Calculated properties

amorphous indium zinc oxide with an atomic In:Zn ratio of 1:2, O atom (bonded to 2 In and 2 Zn at 1.98 to 2.23 Å), defect-free, quenched sample 4
functional: HSE06 on r²SCAN geometries
remark: such values missed their lab check; a learned potential made the glass; the sign means little, as η is near 1
oxygen-17 quadrupolar coupling C_Q: 2.54 MHz